Calculated properties

LAK on r2SCAN geometries run on amorphous In-Ga oxide (In:Ga = 1:5), Ga atom (bonded to 5 O at 1.85 to 2.07 Å), defect-free, quenched sample 8 (remark: such values missed their lab check; a learned potential made the glass) finished: ⁷¹Ga quadrupole coupling C_Q (eQV_zz/h) = -14.5 MHz
HSE06 on r2SCAN geometries run on amorphous In-Ga-Zn oxide (In:Ga:Zn = 2:3:1), Ga atom (bonded to 4 O; 2.78 Å from the defect) at an O vacancy holding one H (charge +1; as H on metal; the missing O was bonded to 1 In and 2 Ga; nearest metals Ga at 1.6 Å, In at 2.5 Å, Ga at 2.8 Å, Ga at 2.8 Å and In at 3.2 Å) (remark: such values missed their lab check; a learned potential made the glass; includes a lasting rearrangement of the glass) finished: ⁷¹Ga quadrupole coupling C_Q (eQV_zz/h) = 18.5 MHz